SrBa3, thin (001)-oriented layer, thickness ≈ 14 Å, indexed as {110} in the underlying cubic cell, Hg substituted for the outermost Ba by DFT (r2SCAN) → DOS near EF (about ±0.2 eV) 1.214 states/eV per atom
GaRuZrSc in P4mm, #99, (110) surface plane, 6.9 Å thick layer by DFT-PBEsol → DOS near EF (about ±0.2 eV) 0.820 states/eV per atom
eta-Sn4Au in Ccce, #68, (100) surface plane, 13.1 Å thick layer by DFT-PBEsol (remark: doubtful: the k-mesh, or the interpolation on it, may be too coarse) → DOS near EF (about ±0.2 eV) 0.525 states/eV per atom
NbSiSb in P4/nmm, #129, (100) surface plane, 9.1 Å thick layer by DFT (r2SCAN) → DOS near EF (about ±0.2 eV) 0.500 states/eV per atom
ZnTiMg in P4/nmm, #129, (001) surface plane, 10.3 Å thick layer by DFT (LDA) → DOS near EF (about ±0.2 eV) 0.622 states/eV per atom
Zr3Pd2In in P4/mmm by r2SCAN+rVV10 → DOS near EF (about ±0.2 eV) 0.796 states/eV per atom
InMg2Ba6 in Fmmm, #69, (100) surface plane, 6.1 Å thick layer by DFT-PBEsol → DOS near EF (about ±0.2 eV) 1.074 states/eV per atom
GaCuAu4 in Cmmm, #65, (010) surface plane, 21.7 Å thick layer by vdW-DF3-opt2 (remark: doubtful) → DOS near EF (about ±0.2 eV) 0.270 states/eV per atom
Ag3Pt in R-3m, #166, (11-20) surface plane, 4.2 Å thick layer by HISS → DOS near EF (about ±0.2 eV) 0.452 states/eV per atom
PtIrYSi2 in P4/nmm, #129, (100) surface plane, 10.2 Å thick layer by DFT (r2SCAN) → DOS near EF (about ±0.2 eV) 0.425 states/eV per atom
HfBe2 in P6/mmm, #191, (11-20) surface plane, 11.3 Å thick layer by DFT (r2SCAN) → DOS near EF (about ±0.2 eV) 0.817 states/eV per atom
SnZnRh in F-43m, #216, (110) surface plane, 10.7 Å thick layer by DFT (LDA) (remark: doubtful) → DOS near EF (about ±0.2 eV) 0.517 states/eV per atom
Sc2PdCu2 in I4/mmm, (110) surface, 11.6 Å film by hybrid DFT (HSE06) → DOS near EF (about ±0.2 eV) 0.470 states/eV per atom
Ni4Rh5 in I4/mmm, #139, (001) surface plane, 5.5 Å thick layer by DFT (r2SCAN) → DOS near EF (about ±0.2 eV) 1.353 states/eV per atom, spin polarisation in the vicinity of the Fermi level -58.48 %, highest spin moment of any atom 1.075 Bohr magnetons
BiSnAg in I4mm, #107, (100) surface plane, 6.7 Å thick layer by DFT (r2SCAN) (remark: doubtful) → DOS near EF (about ±0.2 eV) 0.461 states/eV per atom
WTaS3Se in Pm, #6, two-dimensional (2D) nanosheet, 3L by r2SCAN+D3(BJ) → DOS near EF (about ±0.2 eV) 0.351 states/eV per atom
Rh5Hf4Sc in P4/mmm, #123 by HISS → DOS near EF (about ±0.2 eV) 0.629 states/eV per atom
PtPd2Ge2 in Cmc21, #36, (100) surface plane, 5.7 Å thick layer by DFT (r2SCAN) (remark: doubtful) → DOS near EF (about ±0.2 eV) 0.497 states/eV per atom
Cu4PtCo in P-3m1, #164 by hybrid DFT (HSE06) → DOS near EF (about ±0.2 eV) 0.296 states/eV per atom, spin polarisation in the vicinity of the Fermi level -19.37 %, highest spin moment of any atom 2.150 Bohr magnetons
InZnLa6 in I4/mmm, #139, (100) surface plane, 10.6 Å thick layer by hybrid DFT (HSE06) → DOS near EF (about ±0.2 eV) 0.880 states/eV per atom
Cu2Ag3Co in C2/m, #12, (110) surface plane, 10.3 Å thick layer by DFT (r2SCAN) → DOS near EF (about ±0.2 eV) 0.344 states/eV per atom, spin polarisation in the vicinity of the Fermi level -21.12 %, highest spin moment of any atom 2.005 Bohr magnetons
Pd2Nb, thin (110)-oriented layer, ≈9 Å thick, Nb → Ti substitution at the outermost Nb sites by DFT (r2SCAN) → DOS near EF (about ±0.2 eV) 0.635 states/eV per atom
GaPdBa in P213, #198, (001) surface plane, 10.2 Å thick layer by DFT (r2SCAN) → DOS near EF (about ±0.2 eV) 0.494 states/eV per atom
ZrNi2Ge2 in P4/nmm, #129, (100) surface plane, 5.7 Å thick layer by TM → DOS near EF (about ±0.2 eV) 0.750 states/eV per atom